Calculated properties

formula  space group  method  result
tetragonal TiSnBa$_2$O$_6$  #123  DFT-PBE  calculated band gap 2.08 eV
hexagonal VWSe$_2$Te$_2$  #187  DFT (LDA)  magnetic moment 0.11 μB per atom
RbOs2Se6  Fd-3m  DFT-PBEsol  density 6.482 g/cm³; mean distance to the nearest neighbour 2.576 Å; lattice constant a 12.44 Å; mean distance from the Se site to its 2 nearest neighbours 2.450 Å
tetragonal SnGeO$_2$  #129  LDA (VWN)  hole mass (harmonic mean over directions) 1.096 m_e